compound & space group & case & functional & remark & result \\
\hline
amorphous In-Ga-Zn-O (In:Ga:Zn = 5:1:6) & - & Zn atom (with a share of the trapped electrons; neighbours O at 1.97, 2.01 and 2.03 Å; nearest metal In at 2.56 Å; 4.76 Å from the defect) at interstitial H (charge -1; as a hydroxyl; nearest metals In at 2.2 Å, Zn at 2.4 Å, Zn at 2.5 Å, In at 2.5 Å and In at 2.9 Å) & LAK on r2SCAN geometries & such values missed their lab check; a learned potential made the glass; metals trap two of the electrons, and in HSE06 such forms are almost never as stable as charge +1; includes a lasting rearrangement of the glass & ⁶⁷Zn NQCC (C_Q) 16.8 MHz; quadrupolar asymmetry 0.74 \\
extra K atom in organosilicate glass (SiCOH) with one methyl group to each Si & - & q = +1, mean over supercells & PBEsol on r2SCAN geometries & not checked against measurements; the glass is a bond-switching model & Em for migration 10 Å away from the lowest-energy site 0.55 eV \\
Al-doped antipolar orthorhombic Pbca HfO2 with 6.25% Al on the cation sites and 1.56% charge-compensating O vacancies on the O sites & - & Hf30Al2O63 SQS supercell, one configuration, matched to the polar phase's (111) plane at -1% biaxial strain, own lowest-energy orientation & PBEsol & not checked against measurements & minimum pseudocubic lattice parameter 4.961 Å; middle pseudocubic lattice parameter 5.005 Å; maximum pseudocubic lattice parameter 5.175 Å \\
freestanding 1T-HfSe2 monolayer with one Cl adatom & - & - & dielectric-dependent range-separated hybrid r2SCAN & depends on the cell's size; one charge is never the lowest in HSE06 (negative U); such values missed their lab check & (+1/0) charge transition level above the VBM 0.70 eV; (+1/0) charge transition level below the CBM 1.36 eV; ε(+1/0) vs. vacuum -5.80 eV \\
the aqueous reaction SiF3(SiH3) + H2O2 → SiF3(OSiH3) + H2O & - & undissociated molecules at 1 mol/L in pure water, no explicit solvent & r2SCAN-D4/SMD//B3LYP-D4 & checked against only a few measurements & reaction Gibbs energy ΔrG at 25 °C -526.3 kJ/mol \\
gas-phase DEA reaction InCl3(OH2) + e⁻ → InCl2(OH2) + Cl⁻ & - & - & PBE0-D3(BJ)//ωB97X-D3(BJ) & not checked against measurements & thermochemical threshold Eth(0 K) 0.25 eV \\
removal of one iodine atom from an isolated GaHI molecule to leave GaH & - & - & B2GP-PLYP-D3(BJ)//ωB97X-D3(BJ) & not checked against measurements & bond strength (BDE, 0 K) 1.78 eV \\
diamond cubic silicon & Fd-3m, cubic & defect pair of zinc at a substitutional site and zinc at a substitutional site (Zn_Si–Zn_Si), charge +1, spin 1/2, about C2h symmetry, nucleus: Si with 4 Si at 2.35 to 2.36 Å, 5.9 Å from the atom with the most spin, mean of 4 alike & DD-PBE0 on HSE06 geometries & probably depends on the cell's size; sensitive to the k-mesh & Voronoi atomic spin population ρ 0.007 electrons \\
germanium-doped P6₃mc ZnO with 2.08% substitution on the zinc sublattice (8.8×10²⁰ dopant atoms/cm³) & - & neutral dopants in a periodic supercell, undoped r2SCAN lattice parameters, without SOC & r²SCAN & not checked against measurements & number of free electrons per dopant atom 2 \\
amorphous InGaZnO4 generated with a cooling rate of 3 K/ps & - & In atom (neighbours O at 2.04, 2.11, 2.18, 2.21 and 2.23 Å; nearest metal Zn at 3.03 Å; 4.99 Å from the defect) at an O vacancy (charge +1; the missing O was bonded to 3 In; nearest metals In at 2.1 Å, In at 2.2 Å, In at 2.3 Å, Zn at 2.9 Å and Ga at 3.4 Å) & r²SCAN & not checked against measurements; a learned potential made the glass; this method's Ga and In couplings were 30 to 70% too small in two measured radicals; the isotropic part lacks core polarization; this form is never the stable one in HSE06 & isotropic hyperfine constant A_iso of ¹¹⁵In 264 MHz; smallest-magnitude eigenvalue of the In-115 hyperfine matrix 257 MHz; principal hyperfine parameter Aii of ¹¹⁵In (second largest in magnitude) 258 MHz; principal hyperfine parameter Aii of ¹¹⁵In (largest in magnitude) 276 MHz \\
bare bixbyite-type In2O3(111) & - & ligand transfer O* + BBr3 → O-BBr2* + Br*, which hands Br to a top In atom (originally bonded to 5 O), surface unit cell of 1.78 nm² & RPBE//r2SCAN+rVV10 & not checked against measurements & reactant adsorption energy before reaction (negative means binding) -1.28 eV \\
SiFI adspecies on the Si termination of TaSi2(10-12) & - & - & optB88-vdW//rev-vdW-DF2 & the same calculation in rev-vdW-DF2 missed its lab check & ΔE_form (ref. HF(g), SiH4(g), HI(g), H2(g)) -2.50 eV \\